First-principles data

Calculations on La4W3N10 (I4/mmm, no. 139) with DFT (r2SCAN) yield an average Bader volume of La of 18.4 Å³, an average Bader volume of W of 9.2 Å³ and an average Bader volume of N of 12.8 Å³.
With r2SCAN+U, we obtain for CrNbO4 (C2/m, no. 12) an average Bader volume of Cr of 7.6 Å³, an average Bader volume of Nb of 9.9 Å³ and an average Bader volume of O of 13.9 Å³.
Calculations on La2AgZn16 (R3m, no. 160) with DFT (r2SCAN) yield an average Bader volume of La of 22.3 Å³, an average Bader volume of Ag of 18.6 Å³ and an average Bader volume of Zn of 15.6 Å³.
With DFT (r2SCAN), we obtain for Ca2YMg2 (Cmmm, no. 65) an average Bader volume of Ca of 26.6 Å³, an average Bader volume of Y of 25.1 Å³ and an average Bader volume of Mg of 42.9 Å³.
Calculations on Pd2CuAl (I4/mmm, no. 139) with DFT (r2SCAN) yield an average Bader volume of Pd of 18.3 Å³, an average Bader volume of Cu of 11.3 Å³ and an average Bader volume of Al of 6.5 Å³.
Calculations on BiMgInBr6 (P-31c, no. 163) with r2SCAN+rVV10 yield an average Bader volume of Bi of 22.1 Å³, an average Bader volume of Mg of 6.0 Å³, an average Bader volume of In of 31.2 Å³ and an average Bader volume of Br of 40.1 Å³.
Calculations on LaAu5Al2 (Immm, no. 71) with DFT (r2SCAN) yield an average Bader volume of La of 22.3 Å³, an average Bader volume of Au of 24.6 Å³ and an average Bader volume of Al of 7.3 Å³.
Calculations on SrAuF4 (I4/mcm) with DFT (r2SCAN) yield an average Bader volume of Sr of 16.3 Å³, an average Bader volume of Au of 20.1 Å³ and an average Bader volume of F of 14.4 Å³.